We ran r2SCAN on W2Mo2BP (P21, no. 4) (+1.5% uniaxial strain along [100]) and found that its longest W bond length in the first coordination shell is 2.434 Å and its average transverse strain is -0.456 %.

We ran PBE on TaW2Mo2 (Fmm2, no. 42) and found that its longest W bond length in the first coordination shell is 3.248 Å.

When ordered W0.5Mo0.5 (Cmmm, no. 65) (-0.75% biaxial strain in the (010) plane) is calculated with PBE, the longest W bond length in the first coordination shell is 2.752 Å and the out-of-plane strain ε_⊥ for the (010) orientation is 0.693 %.

We ran PBEsol on Ti2NbWCo8 (Pmm2, no. 25) (+1% biaxial strain in the (010) plane) and found that its longest W bond length in the first coordination shell is 2.875 Å and its out-of-plane strain ε_⊥ for the (010) orientation is -0.712 %.

When NiWO4 (P2/c) (+0.75% uniaxial strain along [001]) is calculated with PBEsol, the longest W bond length in the first coordination shell is 2.101 Å and the average transverse strain is -0.238 %.

We ran rVV10 on ordered W0.25Mo0.75O3 (Pm, no. 6) (+2.4% biaxial strain in the (001) plane) and found that its longest W bond length in the first coordination shell is 2.219 Å and its out-of-plane strain ε_⊥ for the (001) orientation is -3.366 %.

When W2Ta3 (Fmmm, no. 69) (-2% uniaxial strain along [100]) is calculated with r2SCAN, the longest W bond length in the first coordination shell is 3.256 Å and the average transverse strain is 0.726 %.

We ran PBE+D3(BJ) on W2Mo2S3Se5 (Pm, no. 6) (+1.2% biaxial strain in the (001) plane) and found that its longest W bond length in the first coordination shell is 2.545 Å and its out-of-plane strain ε_⊥ for the (001) orientation is -0.455 %.

We ran r2SCAN on TiW3 (C2/m, no. 12) (+1% uniaxial strain along [010]) and found that its longest W bond length in the first coordination shell is 3.183 Å and its average transverse strain is -0.336 %.

When W2Mo2SeS7 (Cm, no. 8) (+3% biaxial strain in the (100) plane) is calculated with PBE+D3(BJ), the longest W bond length in the first coordination shell is 2.548 Å and the out-of-plane strain ε_⊥ for the (100) orientation is -0.985 %.

When Ta2WS6 (Cm) (+1.5% biaxial strain in the (001) plane) is calculated with PBE+D3(BJ), the longest W bond length in the first coordination shell is 2.431 Å and the out-of-plane strain ε_⊥ for the (001) orientation is -0.431 %.

We ran PBEsol on WC3O8 (C2, no. 5) (at 16 GPa) and found that its longest W bond length in the first coordination shell is 1.976 Å and its volume change is -10.09 %.

When VW (Cmmm, no. 65) (-3% biaxial strain in the (001) plane) is calculated with PBE, the longest W bond length in the first coordination shell is 2.682 Å and the out-of-plane strain ε_⊥ for the (001) orientation is 3.507 %.

When ordered W0.75Mo0.25C (Amm2, no. 38) (+1.5% uniaxial strain along [100]) is calculated with PBE, the longest W bond length in the first coordination shell is 2.216 Å and the average transverse strain is -0.314 %.

We ran PBE+D3(BJ) on ordered W0.75Mo0.25Se2 (Pmm2, no. 25) (+3.6% uniaxial strain along [010]) and found that its longest W bond length in the first coordination shell is 2.537 Å and its average transverse strain is -0.139 %.

When Nb2WVO8 (Cmm2) is calculated with r2SCAN, the longest W bond length in the first coordination shell is 2.083 Å.